According to derived from AMSET without the carriers' screening of phonons (r2SCAN's bands fitted to HSE06's, with spin-orbit coupling), and from the phonons' Boltzmann equation (r2SCAN), β-GaAgO2 has a ZT_max (p-type, T = 600 K, κ_ph scaled from 300 K) of 0.15.
According to Boltzmann equation in the hybrid HSE06, orthorhombic HgCu2SiTe2Se2 (Fmm2) (temperature: 300) has an average lattice thermal conductivity at 300 K (HSE06) of 0.895 W/m-K, a HSE06-BTE phonon thermal conductivity at 300 K, minimised over all directions of 0.73 W/m-K, a κ_ph anisotropy ratio (max/min, 300 K, HSE06-BTE) of 1.35, a mean relative phonon linewidth at 300 K (BTE, HSE06) of 4.71 % and a coherence fraction κ_C/κ_L at 300 K (HSE06, BTE) of 11.56 %.